Computed values

Task: estimate the result of a mean-field microkinetic model on r²SCAN+rVV10//rev-vdW-DF2 (worse than guessing on published processes) for the Ni(iPr-dad)2 plus H<sub>2</sub>O<sub>2</sub> thermal ALD route to Ni on Ni(111), precursor dosed first (doses: 10 Pa for 2 s then 100 Pa for 10 s, with 5 s purges, iPr-dad: 1,4-diisopropyl-1,4-diazabutadiene) (remark: this model missed its lab check; the model has no sink for the precursor's carbon, so any that stays limits growth; self-limited growth).
Answer: net Ni growth per cycle (300 °C) 1.4 atoms/nm² and net Ni growth per cycle (400 °C) 1.5 atoms/nm²